DFT results

## amorphous SiO2 with 4.1 OH per nm², inhibitor layer of (dimethylamino)dimethyl(octyl)silane (bound by SiMe2(nOct)(NMe2) + H* → SiC10H23* + C2H7N), 1.45 nm² cell
optB88-vdW//r²SCAN+rVV10 results
remark: r2SCAN+rVV10 missed its lab check on layers' densities and losses; one patch of a glass that a learned potential made; the slab has a lower form
reaction energy per added molecule from 0 to 0.7 per nm²: -1.76 eV
reaction energy per added molecule from 0.7 to 1.4 per nm²: -1.66 eV
reaction energy per added molecule from 1.4 to 2.1 per nm²: -1.18 eV
reaction energy per added molecule from 2.1 to 2.8 per nm²: -1.36 eV
reaction energy per added molecule from 2.8 to 3.4 per nm²: -0.85 eV

## zinc blende Ge0.5Si0.5, point defect Rh_Ge
r²SCAN with HSE06 band edges results
remark: less sure for a partly filled d or f shell
transition level ε(0/+1) measured from the VBM: 0.36 eV
transition level ε(0/+1) measured down from the CBM: 0.73 eV

## O vacancy in the vicinity of the a-InGa3Zn2O8/a-Al2O3 interface, z = 4.0 Å into a-Al2O3 (z = 0 at interface 2), bonding neighbors: 3 Al
HSE06 results
remark: one site in one model; a metastable level; this method missed its lab check; includes rebonding
vertical defect level above the valence band edge of amorphous InGa3Zn2O8, charge state 0 to +1: 1.30 eV
Franck-Condon relaxation energy in charge state +1 after the vertical transition from 0: 1.49 eV
mass-weighted displacement ΔQ between charge states +1 and 0: 4.1 amu^½ Å

## SiH3OH* dissociation to SiH2OH* + H* over the Ru/Si-terminated CsCl-type RuSi(110) slab
harmonic transition-state theory on rev-vdW-DF2 results
remark: this method missed its lab check on barriers; it probably has a faster way to split
log10 of the forward rate constant in s⁻¹ at 200 °C: 10.2
log10 of the forward rate constant in s⁻¹ at 300 °C: 10.8
log10 of the forward rate constant in s⁻¹ at 400 °C: 11.2
log10 of the reverse rate constant in s⁻¹ at 300 °C, per site at unit coverages: 10.4
reactive sticking coefficient at 300 °C (log10): 0.0